DFT results

Task: estimate the LDA result for ordered Zr0.5Hf0.25Ti0.25O2 in Immm.
Answer: formation energy -3.7 eV per atom

Q: What does PBE+D3(BJ) give for a sheet of MoSeTe in P21/m (1 layer)?
A: The cleavage energy is 0.3 J/m².